Computed values

## Hf2MgSc2 in R-3m, rhombohedral
DFT (r2SCAN) results
total DOS at the Fermi energy calculated with SOC: 0.86 per eV per atom
E_coh with spin-orbit coupling: 4.32 eV atom⁻¹